Computed values

Compound; Symmetry; System; Functional; Remark; Result
orthorhombic perovskite lead zirconate; Pbam, No. 55; Fe substituting for Zr (Fe_{Zr}); r2SCAN; -; "unpaired electron count at charge -4 4; m_loc(Fe), q = +3, PAW-sphere projection 2.42 μ_B; m_loc(Fe), q = +1, PAW-sphere projection 2.49 μ_B; m_loc(Fe), q = 0, PAW-sphere projection 3.35 μ_B; m_loc(Fe), q = -1, PAW-sphere projection 4.10 μ_B; m_loc(Fe), q = -2, PAW-sphere projection 3.63 μ_B"
cubic Al₄AsSb₃; P4̄3m, No. 215; Ir substituting for Al (Ir_{Al}), alloy with an ordered atomic arrangement; r2SCAN+rVV10; the spin is unsure; unpaired electron count at charge +2 0.0
zincblende zinc sulfide; F4̄3m, No. 216; interstitial Fe atom (Feᵢ); r2SCAN; a lower state may be missing; "unpaired electron count at charge +3 5; unpaired electron count at charge +2 4; unpaired electron count at charge +1 3; unpaired electron count at charge 0 2; m_loc(Fe), q = +3, PAW-sphere projection 3.58 μ_B; m_loc(Fe), q = +2, PAW-sphere projection 3.28 μ_B"
monoclinic Al₇BN₈; Cm, No. 8; interstitial Fe atom (Feᵢ), alloy with an ordered atomic arrangement; r2SCAN; a lower state may be missing; "unpaired electron count at charge +3 1; unpaired electron count at charge +2 4; unpaired electron count at charge +1 3; unpaired electron count at charge 0 2; unpaired electron count at charge -2 2; m_loc(Fe), q = +3, PAW-sphere projection 0.91 μ_B"
zircon-type ZrSiO₄; -; B substituting for Zr (B_{Zr}); r2SCAN; -; "unpaired electron count at charge +3 0.0; unpaired electron count at charge +2 1; unpaired electron count at charge 0 1; unpaired electron count at charge -1 0.0; m_loc(B), q = +2, PAW-sphere projection 0.00 μ_B"
InAlP2; P-4m2; Be on Al's site; r2SCAN; -; "unpaired electron count at charge 0 1; unpaired electron count at charge -1 0.0; m_loc(Be), q = 0, PAW-sphere projection 0.00 μ_B"
HZO; P2₁, No. 4; Be substituting for Zr (Be_{Zr}), alloy with an ordered atomic arrangement; r2SCAN; -; "unpaired electron count at charge +3 1; unpaired electron count at charge +2 0.0; unpaired electron count at charge 0 0.0; unpaired electron count at charge -1 1; unpaired electron count at charge -2 0.0"
tetragonal barium titanate; -; C substituting for O (C_{O}), Wyckoff position 2c, coordinated by 2 Ti at an average distance of 1.99 Å; r2SCAN; "the perfect host is probably unstable at 0 K; the spin is unsure"; unpaired electron count at charge +6 0.0